Simulation summary

According to HSE06, U2Ta6O19 (No. 63) has a largest sphere-integrated U moment magnitude of 1.68 Bohr magnetons.
According to HSE06, K2CeInBr8 (No. 10) has a largest sphere-integrated Ce moment magnitude of 0.99 Bohr magnetons.